Simulation summary

- hexagonal gallium nitride, vacancy–Zn complex (Vac_{Ga}–Zn_{Ga}), charge -1, spin 3/2, about C1 symmetry, nucleus: Ga with 4 N at 1.93 to 1.95 Å, 5.16 Å from the atom with the most spin: PBEsol on HSE06 geometries (remark: the sign means little, as η is near 1) quadrupole coupling eQVzz/h of ⁶⁹Ga -9.07 MHz